When a film of Im-3m Fe (111) on R-3c Al2O3 (0001) is calculated with r²SCAN+rVV10 (remark: this method failed a lab check: work of separation), the work of separation per unit area is 1.80 J/m².
When a film of F-43m ZnS (110) on P4mm PbTiO3 (100) is calculated with r²SCAN+rVV10, the work of separation per unit area is 0.736 J/m², the minimum atom–atom distance between film and substrate is 2.04 Å and the interface dipole Δ is 1.13 eV.